Computed values

SiO2 on Si0.75Ge0.25(110) strained to Si, Si dangling bond (backed by three Si, a centre of the Pb family) with B in place of the Si near the interface, 0.8 Å into the Si0.75Ge0.25 from interface 2 / HSE06 (remark: one site in one model; not checked against measurements) / passivation reaction energy (negative if exothermic) exchanging atoms with α-rhombohedral B and Si (Fermi level at mid-gap of Si0.75Ge0.25): 0.10 eV
a Si dangling bond (backed by three Si) with B in place of the Si near the interface of HfO2 on Si(001), 0.7 Å into the Si from interface 2, the lower (001) face of Si against HfO2 / r²SCAN (remark: one site in one model; not checked against measurements) / passivation reaction energy (negative if exothermic) exchanging atoms with α-rhombohedral B and Si (Fermi level at mid-gap of Si): 1.14 eV